Calculations on an extra Pt atom in hydrogenated amorphous silicon nitride (SiN:H) with 20% H (charge -1, Fermi level at mid-gap, mean over cells' lowest sites) with r²SCAN+rVV10 on r²SCAN geometries (remark: not checked against measurements; the glass is a bond-switching model; the glass settled further in some cells; charge or spin leaves the guest in some cells) yield a solution energy referenced to bulk Pt of 1.15 eV and a solution energy (atomic Pt reference) of -4.96 eV.
With optB86b-vdW on r²SCAN geometries, we obtain for an Os substitutional on Ni in nickel monosilicide (NiSi) [No. 62] (rich limits set by the pure elements or spontaneous vacancies, ignoring other compounds) (remark: not checked against measurements) a defect formation energy of dissolved Os, Ni-rich chemical potentials, bulk Os reference of 0.47 eV and a defect formation energy of dissolved Os, Si-rich chemical potentials, bulk Os reference of -0.51 eV.
Calculations on an Au substitutional on Si in trimolybdenum silicide (Mo₃Si) [No. 223] with RPBE on r²SCAN geometries (remark: not checked against measurements) yield a heat of solution of gold (references: bulk Au and bulk Si) of 1.89 eV.
With RPBE on r²SCAN geometries, we obtain for a Mn substitutional on Al in Al₃Ru₂ [No. 139] (the lowest of the inequivalent sites) (remark: not checked against measurements) a heat of solution of manganese (references: bulk Mn and bulk Al) of 1.07 eV.
With optB86b-vdW on r²SCAN geometries, we obtain for an Ag substitutional on Al in niobium trialuminide (NbAl₃) [No. 139] (the lowest of the inequivalent sites, rich limits set by the pure elements or spontaneous vacancies, ignoring other compounds) (remark: not checked against measurements) a defect formation energy of dissolved Ag, Nb-rich chemical potentials, bulk Ag reference of 0.37 eV and a defect formation energy of dissolved Ag, Al-rich chemical potentials, bulk Ag reference of 0.93 eV.
With RPBE on r²SCAN geometries, we obtain for a Pd substitutional on Hf in hafnium(IV) carbide (HfC) [No. 225] (rich limits set by the pure elements or spontaneous vacancies, ignoring other compounds) (remark: not checked against measurements) a defect formation energy of dissolved Pd, Hf-rich chemical potentials, bulk Pd reference of 4.45 eV and a defect formation energy of dissolved Pd, C-rich chemical potentials, bulk Pd reference of 3.33 eV.
With RPBE on r²SCAN geometries, we obtain for Zr on Rh's site in RhSi [Pnma] (remark: not checked against measurements; may not be converged with the cell's size) a heat of solution of zirconium (references: bulk Zr and bulk Rh) of 1.54 eV.
With RPBE on rescaled r²SCAN geometries, we obtain for F bound to the Ti vacancy in TiRu [No. 221] (F next to 1 Ru and 4 Ti, one Ru atom moved from its own site to a site of Ti, including the vacancy's formation, F taken from HF with release of H2, removed Ti referred to the pure element) (remark: not checked against measurements) an E_sol (no ZPE) of 5.03 eV and a solution energy E_sol with r²SCAN ZPE of 4.97 eV.
Calculations on O bound to the Al vacancy in AlTi₂N [No. 194] (O next to 3 Ti, including the vacancy's formation, O taken from O2 gas, removed Al referred to the pure element) with RPBE on rescaled r²SCAN geometries (remark: not checked against measurements) yield an E_sol (no ZPE) of -0.82 eV and a solution energy E_sol with r²SCAN ZPE of -0.79 eV.
With DD-PBE0 on r²SCAN geometries, we obtain for an extra Ru atom in amorphous Ge2As3Se5 (charge 0, mean over cells' lowest sites) (remark: not checked against measurements; a learned potential made the glass; the guest binds to a flaw of the glass in some cells; the glass settled further in some cells) a solution energy (atomic Ru reference) of -6.09 eV.
Calculations on interstitial vanadium in dimolybdenum nitride (Mo₂N) [No. 141] with optB86b-vdW on r²SCAN geometries (remark: not checked against measurements; the host's order may not be its lowest; the perfect host can distort, which makes this less sure) yield a solution energy of V relative to bulk V of 4.54 eV.
Calculations on a Be substitutional on Sc in AlSc [No. 221] with PBEsol on r²SCAN geometries (remark: not checked against measurements; may not be converged with the cell's size) yield a heat of solution of beryllium (references: bulk Be and bulk Sc) of 1.68 eV.